wurtzite carborundum, started as wurtzite by DFT (LDA) (remark: doubtful: it includes the strain energy of another functional's geometry) => ΔE relative to P63mc (form 1) 3.07 meV per atom
4H-zinc monosulfide, started as P63mc (form 2) by rSCAN (remark: doubtful: it includes the strain energy of another functional's geometry) => ΔE relative to P63mc (form 1) 0.89 meV per atom